DFT results

ScTiTe4 (space group P2/m) by r²SCAN+rVV10 → λ at the reflectance dip 440 nm, reflectivity at the dip 29 %
Ca2Ni4Ge3As (space group P4mm) by r2SCAN meta-GGA → λ at the reflectance dip 580 nm, reflectivity at the dip 37 %
Sr2Au4Ga3Sb (space group P-4m2, No. 115) by r2SCAN meta-GGA → λ at the reflectance dip 410 nm, reflectivity at the dip 45 %
Sc3NiIn5 (space group P-62m) by r2SCAN meta-GGA → λ at the reflectance dip 550 nm, reflectivity at the dip 47 %
Hf4Mn3Ru (space group P4/mmm, No. 123) by r2SCAN meta-GGA → λ at the reflectance dip 580 nm, reflectivity at the dip 47 %
Pt6Ga8Al (space group R-3, No. 148) by r2SCAN meta-GGA → λ at the reflectance dip 670 nm, reflectivity at the dip 45 %
ZrPdZnIn (space group F-43m) by r2SCAN meta-GGA → λ at the reflectance dip 400 nm, reflectivity at the dip 41 %
SrZrTe4 (space group Cmcm) by r²SCAN+rVV10 → λ at the reflectance dip 620 nm, reflectivity at the dip 36 %
LaYPd2Ga2 (space group P-3m1, No. 164) by r2SCAN meta-GGA → λ at the reflectance dip 450 nm, reflectivity at the dip 36 %
HfRuIrGa (space group F-43m) by r2SCAN meta-GGA → λ at the reflectance dip 450 nm, reflectivity at the dip 41 %
Sr2AgAu4Ge3 (space group P-4m2, No. 115) by r2SCAN meta-GGA → λ at the reflectance dip 740 nm, reflectivity at the dip 49 %
Hf2PN (space group P6_3/mmc, No. 194) by r2SCAN meta-GGA → λ at the reflectance dip 470 nm, reflectivity at the dip 50 %
Ba2Pd3Sn (space group R-3m, No. 166) by r2SCAN meta-GGA → λ at the reflectance dip 580 nm, reflectivity at the dip 41 %
Zn4Al (space group I4/m, No. 87) by r2SCAN meta-GGA → λ at the reflectance dip 520 nm, reflectivity at the dip 71 %
Cu6SnGe (space group Pmm2, No. 25) by r2SCAN meta-GGA → λ at the reflectance dip 670 nm, reflectivity at the dip 49 %
SrPd4BiAs2 (space group P4/mmm, No. 123) by r2SCAN meta-GGA → λ at the reflectance dip 550 nm, reflectivity at the dip 40 %
YNiGa2 (space group Cmcm, No. 63) by r2SCAN meta-GGA → λ at the reflectance dip 410 nm, reflectivity at the dip 42 %
Co2SnGe (space group P21/c) by r2SCAN meta-GGA → λ at the reflectance dip 490 nm, reflectivity at the dip 41 %
Mg3PdAg2 (space group P-3m1, No. 164) by r2SCAN meta-GGA → λ at the reflectance dip 530 nm, reflectivity at the dip 63 %
Zr3CuAu2Al3 (space group P-62m) by r2SCAN meta-GGA → λ at the reflectance dip 520 nm, reflectivity at the dip 52 %
Sr2LaAl2O7 (space group I4/mmm) by r2SCAN meta-GGA → λ at the reflectance dip 610 nm, reflectivity at the dip 3 %
Ba2Pt4AuAs3 (space group P-4m2, No. 115) by r2SCAN meta-GGA → λ at the reflectance dip 700 nm, reflectivity at the dip 44 %
Hf2TiInC (space group P4/mmm, No. 123) by r2SCAN meta-GGA → λ at the reflectance dip 690 nm, reflectivity at the dip 40 %
Ba2CaPd3Bi4 (space group P-4m2) by r²SCAN+rVV10 → λ at the reflectance dip 560 nm, reflectivity at the dip 33 %